First-principles data

With ωB97M-V/SMD//B3LYP-D4, we obtain for the breaking of the Zr-O bond in a cluster model of ZrO2, Zr(OH)3-OZr(OH)3, on reaction with HCl in the aqueous phase (3 further explicit waters, etchant at 1 mol/L, its parts already together, a path on which the metal first binds the new group) (remark: this method missed its lab check; the metal has fewer neighbors than in many solids, so may react far more easily than its film; the metal may hold too few waters; ωB97M-V's barriers on metals are below measured ones; forms with a further bridge, which can be much lower, were left out) a gas-phase electronic part of the Gibbs energy barrier at 25 °C of 78.0 kJ/mol, a continuum solvation part of the Gibbs energy barrier at 25 °C of -26.5 kJ/mol, a zero-point part of the Gibbs energy barrier at 25 °C of -2.5 kJ/mol, a thermal enthalpy part of the Gibbs energy barrier at 25 °C of -2.9 kJ/mol and an entropic (-TΔS) part of the Gibbs energy barrier at 25 °C of 4.2 kJ/mol.
With ωB97M-V/SMD//B3LYP-D4, we obtain for H3O⁺-assisted hydrolytic B–F bond scission in aqueous [B(OH)2F–F]⁻ (3 further explicit waters, etchant at 1 mol/L, dissociative path) (remark: this method missed its lab check) a gas-phase electronic part of the Gibbs energy barrier at 25 °C of 51.7 kJ/mol, a continuum solvation part of the Gibbs energy barrier at 25 °C of -3.8 kJ/mol, a zero-point part of the Gibbs energy barrier at 25 °C of -2.9 kJ/mol, a thermal enthalpy part of the Gibbs energy barrier at 25 °C of -1.5 kJ/mol and an entropic (-TΔS) part of the Gibbs energy barrier at 25 °C of 3.7 kJ/mol.
Calculations on HCl-induced Si–Si bond scission in the silicon model cluster SiH(SiH3)2–SiH3 in the aqueous phase (3 further explicit waters, etchant at 1 mol/L, its parts already together, direct path with no adduct) with ωB97M-V/SMD//B3LYP-D4 (remark: this method missed its lab check) yield a gas-phase electronic part of the Gibbs energy barrier at 25 °C of 92.3 kJ/mol, a continuum solvation part of the Gibbs energy barrier at 25 °C of 11.0 kJ/mol, a zero-point part of the Gibbs energy barrier at 25 °C of -8.8 kJ/mol, a thermal enthalpy part of the Gibbs energy barrier at 25 °C of 6.8 kJ/mol and an entropic (-TΔS) part of the Gibbs energy barrier at 25 °C of 37.4 kJ/mol.
Calculations on the aqueous cleavage of the Si-N bond of Si(NHSiH3)2(OH)-NHSiH3 (a cluster model of silicon nitride) by H2PO4⁻ (3 further explicit waters, etchant at 1 mol/L, associative path) with ωB97M-V/SMD//B3LYP-D4 (remark: this method missed its lab check; ωB97M-V's Si-N barriers are far below those from measured etch rates) yield a gas-phase electronic part of the Gibbs energy barrier at 25 °C of -131.8 kJ/mol, a continuum solvation part of the Gibbs energy barrier at 25 °C of 121.4 kJ/mol, a zero-point part of the Gibbs energy barrier at 25 °C of 3.6 kJ/mol, a thermal enthalpy part of the Gibbs energy barrier at 25 °C of -1.9 kJ/mol and an entropic (-TΔS) part of the Gibbs energy barrier at 25 °C of 62.0 kJ/mol.
Calculations on the neutral hydrolysis of the Si-N bond in the silicon oxynitride cluster model Si(NHSiH3)(OSiH3)(OH)-NHSiH3 in water (3 further explicit waters, in pure water, associative path) with ωB97M-V/SMD//B3LYP-D4 (remark: this method missed its lab check; ωB97M-V's Si-N barriers are far below those from measured etch rates) yield a gas-phase electronic part of the Gibbs energy barrier at 25 °C of 19.0 kJ/mol, a continuum solvation part of the Gibbs energy barrier at 25 °C of -6.4 kJ/mol, a zero-point part of the Gibbs energy barrier at 25 °C of 16.9 kJ/mol, a thermal enthalpy part of the Gibbs energy barrier at 25 °C of -8.5 kJ/mol and an entropic (-TΔS) part of the Gibbs energy barrier at 25 °C of 65.7 kJ/mol.
Calculations on the aqueous cleavage of the Ge-Ge bond of Ge(GeH3)F2-GeH3 (a cluster model of germanium) by water (3 further explicit waters, in pure water, direct path with no adduct) with ωB97M-V/SMD//B3LYP-D4 (remark: this method missed its lab check; ωB97M-V's barriers for Ge and SiGe are far above those from measured etch rates) yield a gas-phase electronic part of the Gibbs energy barrier at 25 °C of 125.9 kJ/mol, a continuum solvation part of the Gibbs energy barrier at 25 °C of -27.0 kJ/mol, a zero-point part of the Gibbs energy barrier at 25 °C of -0.1 kJ/mol, a thermal enthalpy part of the Gibbs energy barrier at 25 °C of -1.2 kJ/mol and an entropic (-TΔS) part of the Gibbs energy barrier at 25 °C of 46.1 kJ/mol.
With ωB97M-V/SMD//B3LYP-D4, we obtain for the aqueous cleavage of the Sn-O bond of Sn(CH3)(OH)2-OSn(OH)2CH3 (a cluster model of a tin-oxo resist) by HO2⁻ (keeping its O-O bond) (3 further explicit waters, etchant at 1 mol/L, a path on which the metal first binds the new group) (remark: this method missed its lab check; rough, as its top isn't a saddle; the metal has fewer neighbors than in many solids, so may react far more easily than its film; the metal may hold too few waters; ωB97M-V's barriers on metals are below measured ones; forms with a further bridge, which can be much lower, were left out) a gas-phase electronic part of the Gibbs energy barrier at 25 °C of 57.9 kJ/mol, a continuum solvation part of the Gibbs energy barrier at 25 °C of -15.3 kJ/mol, a zero-point part of the Gibbs energy barrier at 25 °C of -4.5 kJ/mol, a thermal enthalpy part of the Gibbs energy barrier at 25 °C of -0.7 kJ/mol and an entropic (-TΔS) part of the Gibbs energy barrier at 25 °C of -0.4 kJ/mol.
Calculations on Si–Si bond scission by HF2⁻ in water for the silicon model cluster SiH(OH)2–SiH3 (3 further explicit waters, etchant at 1 mol/L, associative path) with ωB97M-V/SMD//B3LYP-D4 (remark: this method missed its lab check) yield a gas-phase electronic part of the Gibbs energy barrier at 25 °C of -83.8 kJ/mol, a continuum solvation part of the Gibbs energy barrier at 25 °C of 77.0 kJ/mol, a zero-point part of the Gibbs energy barrier at 25 °C of 8.1 kJ/mol, a thermal enthalpy part of the Gibbs energy barrier at 25 °C of -0.2 kJ/mol and an entropic (-TΔS) part of the Gibbs energy barrier at 25 °C of 50.3 kJ/mol.
With ωB97M-V/SMD//B3LYP-D4, we obtain for the aqueous cleavage of the Si-O bond of Si(CH3)3-OSi(OH)3 (a cluster model of a silylated oxide or low-k film) by HCl (3 further explicit waters, etchant at 1 mol/L, its parts already together, direct path with no adduct) (remark: this method missed its lab check) a gas-phase electronic part of the Gibbs energy barrier at 25 °C of 59.6 kJ/mol, a continuum solvation part of the Gibbs energy barrier at 25 °C of -25.3 kJ/mol, a zero-point part of the Gibbs energy barrier at 25 °C of 9.9 kJ/mol, a thermal enthalpy part of the Gibbs energy barrier at 25 °C of 2.3 kJ/mol and an entropic (-TΔS) part of the Gibbs energy barrier at 25 °C of 49.1 kJ/mol.
Calculations on Si(CH3)(OH)2–OSiH3 + H2PO4⁻(aq) (Si–O cleavage, low-k SiCOH cluster model) (3 further explicit waters, etchant at 1 mol/L, associative path) with ωB97M-V/SMD//B3LYP-D4 (remark: this method missed its lab check) yield a gas-phase electronic part of the Gibbs energy barrier at 25 °C of -67.5 kJ/mol, a continuum solvation part of the Gibbs energy barrier at 25 °C of 86.6 kJ/mol, a zero-point part of the Gibbs energy barrier at 25 °C of -0.8 kJ/mol, a thermal enthalpy part of the Gibbs energy barrier at 25 °C of -1.0 kJ/mol and an entropic (-TΔS) part of the Gibbs energy barrier at 25 °C of 55.5 kJ/mol.
Calculations on the aqueous cleavage of the B-O bond of BF2-OSi(OH)3 (a cluster model of borosilicate glass) by water (helped by H3PO4) (3 further explicit waters, etchant at 1 mol/L, associative path) with ωB97M-V/SMD//B3LYP-D4 (remark: this method missed its lab check) yield a gas-phase electronic part of the Gibbs energy barrier at 25 °C of 19.0 kJ/mol, a continuum solvation part of the Gibbs energy barrier at 25 °C of 22.0 kJ/mol, a zero-point part of the Gibbs energy barrier at 25 °C of -0.6 kJ/mol, a thermal enthalpy part of the Gibbs energy barrier at 25 °C of 1.0 kJ/mol and an entropic (-TΔS) part of the Gibbs energy barrier at 25 °C of -3.0 kJ/mol.
With ωB97M-V/SMD//B3LYP-D4, we obtain for Si–O bond scission in aqueous Si(OSiH3)2(OH)-OSiH3, a molecular model of SiO2, by H2O with the aid of NH3 (3 further explicit waters, etchant at 1 mol/L, associative path) (remark: this method missed its lab check) a gas-phase electronic part of the Gibbs energy barrier at 25 °C of -25.1 kJ/mol, a continuum solvation part of the Gibbs energy barrier at 25 °C of 5.4 kJ/mol, a zero-point part of the Gibbs energy barrier at 25 °C of 15.5 kJ/mol, a thermal enthalpy part of the Gibbs energy barrier at 25 °C of -5.5 kJ/mol and an entropic (-TΔS) part of the Gibbs energy barrier at 25 °C of 68.4 kJ/mol.
With ωB97M-V/SMD//B3LYP-D4, we obtain for the Si(OH)3-NHSiH3 + HF reaction in water (Si–N bond breaking, silicon nitride cluster model) (3 further explicit waters, etchant at 1 mol/L, associative path) (remark: this method missed its lab check; ωB97M-V's Si-N barriers are far below those from measured etch rates) a gas-phase electronic part of the Gibbs energy barrier at 25 °C of -19.7 kJ/mol, a continuum solvation part of the Gibbs energy barrier at 25 °C of -3.0 kJ/mol, a zero-point part of the Gibbs energy barrier at 25 °C of 16.6 kJ/mol, a thermal enthalpy part of the Gibbs energy barrier at 25 °C of -2.4 kJ/mol and an entropic (-TΔS) part of the Gibbs energy barrier at 25 °C of 54.7 kJ/mol.
Calculations on the aqueous cleavage of the Si-H bond of SiH(SiH3)2-H (a cluster model of silicon) by water (4 further explicit waters, in pure water, associative path) with ωB97M-V/SMD//B3LYP-D4 (remark: this method missed its lab check) yield a gas-phase electronic part of the Gibbs energy barrier at 25 °C of 110.4 kJ/mol, a continuum solvation part of the Gibbs energy barrier at 25 °C of -30.3 kJ/mol, a zero-point part of the Gibbs energy barrier at 25 °C of -6.2 kJ/mol, a thermal enthalpy part of the Gibbs energy barrier at 25 °C of -3.8 kJ/mol and an entropic (-TΔS) part of the Gibbs energy barrier at 25 °C of 53.8 kJ/mol.
Calculations on aqueous-phase rupture of the Sn–O linkage by HF in a tin-oxo photoresist modeled as the cluster Sn(CH3)(OH)2-OSn(OH)2CH3 (3 further explicit waters, etchant at 1 mol/L, a path on which the metal first binds the new group) with ωB97M-V/SMD//B3LYP-D4 (remark: this method missed its lab check; the metal has fewer neighbors than in many solids, so may react far more easily than its film; the metal may hold too few waters; ωB97M-V's barriers on metals are below measured ones; forms with a further bridge, which can be much lower, were left out) yield a gas-phase electronic part of the Gibbs energy barrier at 25 °C of 74.1 kJ/mol, a continuum solvation part of the Gibbs energy barrier at 25 °C of -27.9 kJ/mol, a zero-point part of the Gibbs energy barrier at 25 °C of -5.2 kJ/mol, a thermal enthalpy part of the Gibbs energy barrier at 25 °C of -6.2 kJ/mol and an entropic (-TΔS) part of the Gibbs energy barrier at 25 °C of 12.2 kJ/mol.
With ωB97M-V/SMD//B3LYP-D4, we obtain for Si–N bond cleavage in the silicon nitride cluster model Si(NH2)3-NHSiH3 by HF with H3PO4 in aqueous solution (3 further explicit waters, etchant at 1 mol/L, its parts already together, associative path) (remark: this method missed its lab check; probably overstates the barrier, as another protonated group would leave first; ωB97M-V's Si-N barriers are far below those from measured etch rates) a gas-phase electronic part of the Gibbs energy barrier at 25 °C of 157.0 kJ/mol, a continuum solvation part of the Gibbs energy barrier at 25 °C of -48.1 kJ/mol, a zero-point part of the Gibbs energy barrier at 25 °C of -7.1 kJ/mol, a thermal enthalpy part of the Gibbs energy barrier at 25 °C of 1.1 kJ/mol and an entropic (-TΔS) part of the Gibbs energy barrier at 25 °C of -4.4 kJ/mol.
Calculations on the aqueous cleavage of the Si-H bond of Si(SiH3)3-H (a cluster model of silicon) by water (helped by ethylenediamine) (3 further explicit waters, etchant at 1 mol/L, associative path) with ωB97M-V/SMD//B3LYP-D4 (remark: this method missed its lab check) yield a gas-phase electronic part of the Gibbs energy barrier at 25 °C of 31.5 kJ/mol, a continuum solvation part of the Gibbs energy barrier at 25 °C of 11.0 kJ/mol, a zero-point part of the Gibbs energy barrier at 25 °C of -6.3 kJ/mol, a thermal enthalpy part of the Gibbs energy barrier at 25 °C of 0.7 kJ/mol and an entropic (-TΔS) part of the Gibbs energy barrier at 25 °C of 53.6 kJ/mol.
With ωB97M-V/SMD//B3LYP-D4, we obtain for SiGe oxide etching by HF2⁻(aq) (cluster Ge(OH)3-OSi(OH)3, Ge-O bond broken) (3 further explicit waters, etchant at 1 mol/L, associative path) (remark: this method missed its lab check) a gas-phase electronic part of the Gibbs energy barrier at 25 °C of 47.5 kJ/mol, a continuum solvation part of the Gibbs energy barrier at 25 °C of -15.1 kJ/mol, a zero-point part of the Gibbs energy barrier at 25 °C of -5.7 kJ/mol, a thermal enthalpy part of the Gibbs energy barrier at 25 °C of -3.2 kJ/mol and an entropic (-TΔS) part of the Gibbs energy barrier at 25 °C of 6.9 kJ/mol.
Calculations on the aqueous cleavage of the Si-O bond of SiF2-O in the ring SiF2O(SiH2O) (a cluster model of strained SiO2) by acid hydrolysis with H3O⁺ (3 further explicit waters, etchant at 1 mol/L, associative path) with ωB97M-V/SMD//B3LYP-D4 (remark: this method missed its lab check; rough, as its top isn't a saddle; probably too high, as the hydronium must stay beside the bond) yield a gas-phase electronic part of the Gibbs energy barrier at 25 °C of -46.8 kJ/mol, a continuum solvation part of the Gibbs energy barrier at 25 °C of 27.2 kJ/mol, a zero-point part of the Gibbs energy barrier at 25 °C of 6.1 kJ/mol, a thermal enthalpy part of the Gibbs energy barrier at 25 °C of -0.2 kJ/mol and an entropic (-TΔS) part of the Gibbs energy barrier at 25 °C of 50.9 kJ/mol.
Calculations on the aqueous reaction Zn(OH)(H2O)2-OZn(OH)(H2O)2 + H2SO4 (Zn-O scission, cluster model of In, Ga, Zn or Sn oxide, e.g. IGZO, ITO) (3 further explicit waters, etchant at 1 mol/L, its parts already together, a path on which the metal first binds the new group) with ωB97M-V/SMD//B3LYP-D4 (remark: this method missed its lab check; the metal has fewer neighbors than in many solids, so may react far more easily than its film; the metal may hold too few waters; ωB97M-V's barriers on metals are below measured ones; forms with a further bridge, which can be much lower, were left out) yield a gas-phase electronic part of the Gibbs energy barrier at 25 °C of 35.7 kJ/mol, a continuum solvation part of the Gibbs energy barrier at 25 °C of 7.2 kJ/mol, a zero-point part of the Gibbs energy barrier at 25 °C of -6.4 kJ/mol, a thermal enthalpy part of the Gibbs energy barrier at 25 °C of -2.1 kJ/mol and an entropic (-TΔS) part of the Gibbs energy barrier at 25 °C of 4.0 kJ/mol.
Calculations on H2O2-mediated oxidation of the SiGe model compound GeH(SiH3)F–H at the Ge–H bond in water (3 further explicit waters, etchant at 1 mol/L, multistep oxidation) with ωB97M-V/SMD//B3LYP-D4 (remark: this method missed its lab check; probably too high, as this functional overestimates saddles with a long O-O bond; ωB97M-V's barriers for Ge and SiGe are far above those from measured etch rates) yield a gas-phase electronic part of the Gibbs energy barrier at 25 °C of 64.7 kJ/mol, a continuum solvation part of the Gibbs energy barrier at 25 °C of 30.8 kJ/mol, a zero-point part of the Gibbs energy barrier at 25 °C of -1.9 kJ/mol, a thermal enthalpy part of the Gibbs energy barrier at 25 °C of 1.8 kJ/mol and an entropic (-TΔS) part of the Gibbs energy barrier at 25 °C of 45.5 kJ/mol.
With ωB97M-V/SMD//B3LYP-D4, we obtain for the reaction of water with SiF3–CH(SiH3)2 (model compound for SiC or SiCO) that cleaves the Si–C linkage in aqueous solution (3 further explicit waters, in pure water, associative path) (remark: this method missed its lab check) a gas-phase electronic part of the Gibbs energy barrier at 25 °C of 160.3 kJ/mol, a continuum solvation part of the Gibbs energy barrier at 25 °C of -58.3 kJ/mol, a zero-point part of the Gibbs energy barrier at 25 °C of -4.6 kJ/mol, a thermal enthalpy part of the Gibbs energy barrier at 25 °C of -1.5 kJ/mol and an entropic (-TΔS) part of the Gibbs energy barrier at 25 °C of 47.7 kJ/mol.
With ωB97M-V/SMD//B3LYP-D4, we obtain for the breaking of the Ge-O bond in Ge(OH)3-OH with HF2⁻ as the aqueous etching species (3 further explicit waters, etchant at 1 mol/L, associative path) (remark: this method missed its lab check) a gas-phase electronic part of the Gibbs energy barrier at 25 °C of -128.0 kJ/mol, a continuum solvation part of the Gibbs energy barrier at 25 °C of 88.9 kJ/mol, a zero-point part of the Gibbs energy barrier at 25 °C of 13.2 kJ/mol, a thermal enthalpy part of the Gibbs energy barrier at 25 °C of -1.2 kJ/mol and an entropic (-TΔS) part of the Gibbs energy barrier at 25 °C of 53.5 kJ/mol.
With ωB97M-V/SMD//B3LYP-D4, we obtain for the aqueous cleavage of the Sb-O bond of Sb(OH)2-OSb(OH)2 (a cluster model of the native oxide of a III-V compound of Sb) by H3PO4 (3 further explicit waters, etchant at 1 mol/L, associative path) (remark: this method missed its lab check) a gas-phase electronic part of the Gibbs energy barrier at 25 °C of -104.7 kJ/mol, a continuum solvation part of the Gibbs energy barrier at 25 °C of 61.6 kJ/mol, a zero-point part of the Gibbs energy barrier at 25 °C of 3.4 kJ/mol, a thermal enthalpy part of the Gibbs energy barrier at 25 °C of -5.0 kJ/mol and an entropic (-TΔS) part of the Gibbs energy barrier at 25 °C of 69.4 kJ/mol.